Calculated properties

Task: estimate the DFT-r2SCAN result for HfNbAlC (P6₃mc) (remark: doubtful).
Answer: energy relative to the P3̄m1 ordering -21.41 meV/atom

Task: estimate the r2SCAN+rVV10 result for Mg₂ZnO₃ (P6₃/mmc) (remark: doubtful: it includes the strain energy of another functional's geometry).
Answer: energy relative to the P3̄m1 ordering -2.035 meV/atom

Task: estimate the PBE+D4 result for Al2SeS (P3m1).
Answer: energy relative to the P3̄m1 ordering 0.144 meV/atom

Task: estimate the MACE-MPA-0 (machine-learned potential) result for NbMo3N4 (P-6m2) (P-6m2 order with 6% unlike pairs).
Answer: energy relative to the P3̄m1 ordering -2.822 meV/atom

Q: What does DFT-r2SCAN give for LiCu₃In₂ (P6₃/mmc) (remark: doubtful: it includes the strain energy of another functional's geometry)?
A: The energy relative to the P3̄m1 ordering is -7.742 meV/atom.

Task: estimate the PBE+U result for ScCu₂GaO₄ (P312) (remark: doubtful: it includes the strain energy of another functional's geometry).
Answer: energy relative to the P3̄m1 ordering 10.84 meV/atom

Q: What does DFT-PBEsol give for ZrTaAlC (P6̄m2) (remark: doubtful: it includes the strain energy of another functional's geometry)?
A: The energy relative to the P3̄m1 ordering is -36.64 meV/atom.

Q: What does DFT-HSE06 give for CaMgCl₄ (C2/m) (C2/m order with 50% unlike pairs) (remark: doubtful: it includes the strain energy of another functional's geometry)?
A: The energy relative to the P3̄m1 ordering is -12.61 meV/atom.

Task: estimate the LAK result for Ta₃CN₂ (P6̄m2) (remark: doubtful: it includes the strain energy of another functional's geometry).
Answer: energy relative to the P3̄m1 ordering -16.26 meV/atom

Task: estimate the DFT-PBE result for ordered CuIn₀.₅Al₀.₅O₂ (P312).
Answer: energy relative to the P3̄m1 ordering -52.43 meV/atom

Q: What does PET-MAD-S 1.6 (machine-learned potential) give for TiWAlC (P6̄m2) (P-6m2 order with 33% unlike pairs)?
A: The energy relative to the P3̄m1 ordering is -91.37 meV/atom.

Task: estimate the revPBE result for ordered CuAl₀.₅Ga₀.₅O₂ (P312) (remark: doubtful: it includes the strain energy of another functional's geometry).
Answer: energy relative to the P3̄m1 ordering -5.464 meV/atom

Q: What does DFT-r2SCAN give for Mo₃CrN₄ (P3̄m1) (P3m1 order with 12% unlike pairs) (remark: doubtful: it includes the strain energy of another functional's geometry)?
A: The energy relative to the P3̄m1 ordering is -0.012 meV/atom.

Task: estimate the PET-MAD-S 1.6 (machine-learned potential) result for TiNbAlC (P63mc).
Answer: energy relative to the P3̄m1 ordering -28.05 meV/atom

Task: estimate the DFT (LDA) result for WMoTe4 (P3m1) (remark: doubtful: it includes the strain energy of another functional's geometry).
Answer: energy relative to the P3̄m1 ordering 0.303 meV/atom

Task: estimate the MACE-MPA-0 (machine-learned potential) result for ordered Mg₀.₅Zn₀.₅O (R3̄m).
Answer: energy relative to the P3̄m1 ordering -2.043 meV/atom